Simulation summary

When cubic NaAu3TiTe4 (sodium gold titanium telluride) (P-43m) is calculated with DD-RSH-CAM, the calculated max. energy gap near EF is 1.615 eV and the calculated gap between the highest occupied and lowest unoccupied levels is 1.615 eV.

We ran SCAN+rVV10 on Hg at the Zn position (Hg_Zn) in trigonal Cd2ZnSSe2 (P3m1) (sublattice concentration 1/4) and found that its calculated max. energy gap near EF is 0.911 eV and its calculated gap between the highest occupied and lowest unoccupied levels is 0.911 eV.

When Ge substituting for Si in Ba3Fe3Si2NbO14 (P321) (1 in 4) is calculated with HISS (remark: not the ground state), the calculated max. energy gap near EF is 4.521 eV, the calculated gap between the highest occupied and lowest unoccupied levels is 4.521 eV, the total spin moment ms of the cell is 30 μ_B and the largest local magnetic moment (spin contribution) is 4.064 μ_B.

When Y at the Nb position (Y_Nb) in B-diniobium pentoxide (C2/c) (25% Y doping) is calculated with HSE (remark: doubtful), the calculated max. energy gap near EF is 2.162 eV. Measurements on Nb2O5 (phase not stated) find a band gap of 3.4 eV (n-type).

When triclinic Sn2GeSi2 (P1) is calculated with TASK, the calculated max. energy gap near EF is 0.824 eV and the calculated gap between the highest occupied and lowest unoccupied levels is 0.824 eV.

When a neutral Zr vacancy defect (v_Zr) (site 2 of 2) in a sheet of HfZr2S3Se3 (supercell size: 27 atoms) is calculated with HSEsol, the calculated max. energy gap near EF is 2.147 eV and the calculated gap between the highest occupied and lowest unoccupied levels is 2.147 eV.

When Cu at the Zn position (Cu_Zn) in monoclinic Zn2Sn2PSb3 (C2) (sublattice concentration 1/8) is calculated with HSE, the calculated max. energy gap near EF is 0.473 eV and the calculated gap between the highest occupied and lowest unoccupied levels is 0.000 eV.

When a neutral Se vacancy defect (v_Se) (site 1 of 3) in monoclinic Cd5S2Se3 (Cm) (supercell size: 30 atoms) is calculated with DFT-LDA, the calculated max. energy gap near EF is 0.726 eV and the calculated gap between the highest occupied and lowest unoccupied levels is 0.726 eV.

We ran GLLB-SC on monoclinic hafnium trisulphide (P21/m) and found that its calculated max. energy gap near EF is 2.027 eV and its calculated gap between the highest occupied and lowest unoccupied levels is 2.027 eV. In the lab, it shows an optical gap of 2.8 eV (ZrSe3 type, optical absorption).

We ran GW (G₀W₀@r²SCAN) on a neutral Ga-on-Al antisite (site 2 of 2) in InGaAl2Sb4 (Amm2) (32-atom cell) and found that its calculated max. energy gap near EF is 1.123 eV and its calculated gap between the highest occupied and lowest unoccupied levels is 1.123 eV.

When a neutral Se-on-Pb antisite (next to 4 S and 2 Se) in Pb4S3Se (Fmm2) (32-atom cell) is calculated with HSE, the calculated max. energy gap near EF is 0.620 eV and the calculated gap between the highest occupied and lowest unoccupied levels is 0.620 eV.

We ran DD-r²SCANH on In at the Cu position (In_Cu) in 3R delafossite YCuO2 (sublattice concentration 1/13) and found that its calculated max. energy gap near EF is 2.747 eV and its calculated gap between the highest occupied and lowest unoccupied levels is 2.747 eV. Experimentally, undoped YCuO2 (phase not stated) has an optical gap of 3.5 eV.